DFT results

Within r2SCAN, Ca2Zn6Sn3 (P-62m, no. 189) is found to have a states at Fermi level with spin-orbit coupling of 0.22 per eV per atom.
Within r2SCAN, Hf2Zn2Ga (C2/m, no. 12) is found to have a states at Fermi level with spin-orbit coupling of 0.37 per eV per atom.